According to PBEsol, orthorhombic CuNa2P [Cmcm] (uniaxial strain ε = +2.4% along [100]) has a distance from Na to its farthest first-shell neighbor of 3.323 angstrom and an average strain perpendicular to the loading direction of -0.210 %. At the PBEsol level, triclinic SnNa4O4 [P-1] (uniaxial strain ε = -4.5% along [001]) shows a distance from Na to its farthest first-shell neighbor of 2.661 angstrom and an average strain perpendicular to the loading direction of 1.491 %. At the r2SCAN level, monoclinic NaSb [P2_1/c] (biaxially strained by -1.6% in the (100) plane) shows a distance from Na to its farthest first-shell neighbor of 3.617 angstrom and a strain perpendicular to the (100) plane of 1.005 %. At the PBEsol level, triclinic MnNaO2 [P-1] (biaxially strained by -2% in the (001) plane) shows a distance from Na to its farthest first-shell neighbor of 2.380 angstrom and a strain perpendicular to the (001) plane of 1.119 %. At the r2SCAN level, Na2ZnBr4 [Pnma] (-0.75% biaxial strain in the (001) plane) shows a distance from Na to its farthest first-shell neighbor of 3.000 angstrom and a strain perpendicular to the (001) plane of 0.541 %. At the PBEsol level, orthorhombic FeNa2O3 [Cmc2_1] (biaxially strained by +1% in the (001) plane) shows a distance from Na to its farthest first-shell neighbor of 2.394 angstrom and a strain perpendicular to the (001) plane of -1.110 %. According to PBEsol, orthorhombic CoNaCl3 [Cmcm] (biaxially strained by +1.6% in the (001) plane) has a distance from Na to its farthest first-shell neighbor of 3.065 angstrom. According to PBEsol, NaAgIn2S4 [C2/m] (at 1 GPa) has a distance from Na to its farthest first-shell neighbor of 2.836 angstrom and a volume change of -1.579 %. According to PBEsol, monoclinic TiNaKO3 [C2/c] (uniaxial strain ε = +3% along [010]) has a distance from Na to its farthest first-shell neighbor of 2.374 angstrom and an average strain perpendicular to the loading direction of -0.654 %. According to PBE, triclinic Na4SiO4 [P-1] has a distance from Na to its farthest first-shell neighbor of 2.505 angstrom. According to PBE, Na2CO3 [C2/m] (+2.4% biaxial strain in the (001) plane) has a distance from Na to its farthest first-shell neighbor of 2.790 angstrom and a strain perpendicular to the (001) plane of -2.183 %. According to PBE, monoclinic ordered Na0.5Li0.5Ta0.5Nb0.5O3 [C2] (biaxially strained by -1% in the (100) plane) has a distance from Na to its farthest first-shell neighbor of 2.474 angstrom and a strain perpendicular to the (100) plane of 0.454 %. According to PBEsol, orthorhombic Na3SbAs2Cl2 [Fmm2] (at 3 GPa) has a distance from Na to its farthest first-shell neighbor of 3.369 angstrom and a volume change of -9.047 %. According to PBEsol, monoclinic ordered NaSbTe0.5Se1.5 [Pm] (biaxially strained by -2% in the (001) plane) has a distance from Na to its farthest first-shell neighbor of 3.148 angstrom and a strain perpendicular to the (001) plane of 1.909 %. At the PBE level, monoclinic ordered K0.5Na0.5Pt2Se1.5S1.5 [Cm] (biaxially strained by +1.6% in the (001) plane) shows a distance from Na to its farthest first-shell neighbor of 3.152 angstrom and a strain perpendicular to the (001) plane of -1.646 %. At the PBE level, monoclinic Bi3AgNa2S6 [C2/m] (biaxially strained by +1% in the (001) plane) shows a distance from Na to its farthest first-shell neighbor of 2.978 angstrom and a strain perpendicular to the (001) plane of -1.138 %. According to r2SCAN, tetragonal BiMnNa [P4/nmm] (biaxially strained by +0.75% in the (110) plane) (remark: doubtful) has a distance from Na to its farthest first-shell neighbor of 3.472 angstrom. At the PBEsol level, orthorhombic ordered Rb0.5Na0.5LiO [Pmn2_1] (uniaxial strain ε = -1.2% along [001]) shows a distance from Na to its farthest first-shell neighbor of 2.518 angstrom and an average strain perpendicular to the loading direction of 0.089 %. According to PBE, NaHZnP2O7 [P-1] (-1.5% uniaxial strain along [100]) has a distance from Na to its farthest first-shell neighbor of 2.843 angstrom and an average strain perpendicular to the loading direction of 0.623 %. At the PBE level, monoclinic ZrNa4CO6 [C2] (biaxially strained by -1.5% in the (010) plane) shows a distance from Na to its farthest first-shell neighbor of 2.585 angstrom and a strain perpendicular to the (010) plane of 1.792 %. At the PBE level, tetragonal ordered K0.5Na0.5LiSe [P4mm] (biaxially strained by -1% in the (001) plane) (remark: doubtful) shows a distance from Na to its farthest first-shell neighbor of 3.897 angstrom. At the r2SCAN level, Na2H3CO4F [P21/m] (+2% biaxial strain in the (010) plane) shows a distance from Na to its farthest first-shell neighbor of 2.525 angstrom and a strain perpendicular to the (010) plane of -0.876 %. According to r2SCAN, orthorhombic Ga4Na9 [Cmcm] (at 2 GPa) has a distance from Na to its farthest first-shell neighbor of 3.796 angstrom and a volume change of -9.209 %. At the r2SCAN level, monoclinic Na2HPO4 [P2_1] (uniaxial strain ε = -0.5% along [010]) shows a distance from Na to its farthest first-shell neighbor of 2.780 angstrom. At the PBE level, orthorhombic Na2O [Pnma] shows a distance from Na to its farthest first-shell neighbor of 2.500 angstrom. At the PBE level, orthorhombic AlNaAsI [Fmmm] (biaxially strained by -0.5% in the (010) plane) shows a distance from Na to its farthest first-shell neighbor of 3.500 angstrom and a strain perpendicular to the (010) plane of 0.223 %. At the PBE level, Na2AgCuO4 [Amm2] (+1.5% biaxial strain in the (100) plane) shows a distance from Na to its farthest first-shell neighbor of 2.638 angstrom and a strain perpendicular to the (100) plane of -0.302 %. According to PBEsol, Na5InSe2S2 [P21] (+0.5% uniaxial strain along [001]) has a distance from Na to its farthest first-shell neighbor of 3.719 angstrom and an average strain perpendicular to the loading direction of -0.206 %. At the PBE level, triclinic NbNaOH3 [P-1] (at 3 GPa) shows a distance from Na to its farthest first-shell neighbor of 2.455 angstrom and a volume change of -9.140 %. According to PBEsol, NaCd [Pmmn] (+1.2% uniaxial strain along [100]) has a distance from Na to its farthest first-shell neighbor of 3.463 angstrom and an average strain perpendicular to the loading direction of -0.183 %. At the PBEsol level, monoclinic SnTi3Na8O12 [C2] (at 8 GPa) shows a distance from Na to its farthest first-shell neighbor of 2.459 angstrom and a volume change of -6.885 %. At the PBEsol level, alpha-NaN3 (at 6 GPa) shows a distance from Na to its farthest first-shell neighbor of 2.388 angstrom and a volume change of -18.86 %.